Calculations on Ni(CH2CHCH2)Cp adsorbed on Si-terminated NiSi2(111) precovered with 2.6 N(CH3)2 per nm² (1.15 nm² cell) with rev-vdW-DF2 yield a Bader charge on the adsorbate (net) of -0.69 e, a work-function difference between the surface with and without the adsorbate of -0.24 eV and a highest harmonic wavenumber of the adsorbate of 3154 cm-1.

Calculations on cyclo[C(CHCH2)CHCHCHCH] adsorbed on Rh(100) with rev-vdW-DF2 yield a Bader charge on the adsorbate (net) of -0.27 e, an adsorbate-induced work function change, one adsorbate per 1.16 nm² of -0.87 eV and a highest harmonic wavenumber of the adsorbate of 3113 cm-1.

With rev-vdW-DF2, we obtain for SiHI₂ on EtCp-covered Ni/Si-terminated NiSi(111) (1.9 EtCp per nm²) (supercell area of 1.54 nm²) a Bader charge on the adsorbate (net) of -0.32 e, a work-function difference between the surface with and without the adsorbate of 0.34 eV and a highest harmonic wavenumber of the adsorbate of 2110 cm-1.

With rev-vdW-DF2, we obtain for O₃* on CH₂CHCH₂-precovered Ir(211), 1.8 CH₂CHCH₂ nm⁻² (supercell area of 1.09 nm²) (remark: a stray imaginary mode, so a lower structure may lie near; an adsorbed state may be short-lived; it may split as it lands) a Bader charge on the adsorbate (net) of -0.85 e, a work-function difference between the surface with and without the adsorbate of 0.53 eV and a highest harmonic wavenumber of the adsorbate of 719 cm-1.